Calculated properties

Within DFT (r2SCAN), the (010) surface of Ti3SiC [Cmcm] (ending in half a plane of Si over 2 Ti) is found to have an outer atoms move out from slab middle (Si) of -0.21 Å. BaCa2Se3(10-12) [P-3m1] (BaCa2Se3 termination above BaCa2Se3) was studied in r2SCAN+rVV10, where its outer atoms move out from slab middle (Ca) equals -0.17 Å and its outer atoms move out from slab middle (Ba) equals 0.14 Å.